{"formula": "N at the Σ11 (332)[1-10] symmetric tilt grain boundary in bcc Mo", "case": "1.07 solute atoms per nm²", "xc": "RPBE", "remark": "the same calculation in r2SCAN missed its lab check", "minimum segregation energy over all sites, relative to the most stable bulk Mo site (negative if bound) [eV]": -2.09}